Within GGA-PBEsol, the band of the antisymmetric Ge-H stretch of GeH3 bonded to Si (one mode per cell) at the reacting site after the step GeH4(g) → GeH3* + H* (at the two atoms of one dimer (bare Si and bare Si)) on clean Si0.75Ge0.25(001)-2×1 (slab model with a cell area of 2.4 nm²) (remark: the product may have lower forms) is found to have a harmonic wavenumber of 2091 cm-1.